| Compound | Space group | Functional | Remark | Result |
|---|---|---|---|---|
| Ge-doped Cu (dilute limit, +1.5 GPa, 465 °C) | - | PBEsol | positive pressure is hydrostatic tension | binding energy of a vacancy to the solute 0.227 eV; impurity–vacancy exchange barrier 0.524 eV |
| CsRh$_2$P$_2$ | I4/mmm | r2SCAN | - | atomic volume 22.3 Å³ per atom |